Computed values

| compound | symmetry | theory | result |
|---|---|---|---|
| Janus SnSSe | No. 156 | PBEsol on HSE06 bands + spin-orbit coupling | basal-plane hole mobility at 300 K 15.25 cm²/Vs; hole drift mobility μp (∥ c, T = 300 K) 23.44 cm²/Vs; average hole mobility in the strained plane at 300 K 15.25 cm²/Vs; μp normal to the strained plane at 300 K 23.44 cm²/Vs |
| GaInN₂ | No. 160 | PBEsol on HSE06 bands + spin-orbit coupling | basal-plane hole mobility at 300 K 112.4 cm²/Vs; hole drift mobility μp (∥ c, T = 300 K) 34.62 cm²/Vs; hole mobility parallel to the applied stress at 300 K 34.62 cm²/Vs; average hole mobility perpendicular to the stress at 300 K 112.4 cm²/Vs |